## Cu<sub>2</sub>MoTi<sub>3</sub>(101) in P4/mmm, 11.8 Å film
DFT-HSE06 results
remark: doubtful: the k-mesh, or the interpolation on it, may be too coarse
density of states within about 0.2 eV of the Fermi level: 0.685 states/eV per atom